Computed values

When PbTiO2S [P4/mmm] is calculated with PET-OMat-S (machine-learned potential), the lowest q = 0 optical phonon frequency ν_opt (minus sign if imaginary) is -336.3 cm⁻¹.

When BrCl2CsPb [P4/mmm] (-1% uniaxial strain along [100]) is calculated with DFT-PBE, the lowest q = 0 optical phonon frequency ν_opt (minus sign if imaginary) is -27.88 cm⁻¹.

When Ni2Pd [P-6m2] is calculated with SevenNet-l3i5 (machine-learned potential), the lowest q = 0 optical phonon frequency ν_opt (minus sign if imaginary) is 58.71 cm⁻¹.

When WC-type NNb is calculated with DFT-PBEsol, the lowest q = 0 optical phonon frequency ν_opt (minus sign if imaginary) is 525.4 cm⁻¹.

Experiment gives KTa0.5Nb0.5O3 (alloy) a refractive index of 2.275 (film, at 488 nm). When K2NbO6Ta [P4/mmm] (+2% biaxial strain in the (001) plane, other dimensions held) is calculated with DFT-PBEsol, the lowest q = 0 optical phonon frequency ν_opt (minus sign if imaginary) is -269.7 cm⁻¹, the average electronic part of the relative permittivity is 6.150 and the zero-frequency electronic refractive index (directional average) is 2.480.

We ran PET-OMat-S (machine-learned potential) on Br4CuLiRb [I-4m2] and found that its lowest q = 0 optical phonon frequency ν_opt (minus sign if imaginary) is -31.26 cm⁻¹.

When SnWS4 [P-6m2] is calculated with PBE+D3(BJ), the lowest q = 0 optical phonon frequency ν_opt (minus sign if imaginary) is 32.00 cm⁻¹.

When MoSe4W [P-6m2] is calculated with SevenNet-0+D3(BJ) (machine-learned potential), the lowest q = 0 optical phonon frequency ν_opt (minus sign if imaginary) is 16.71 cm⁻¹.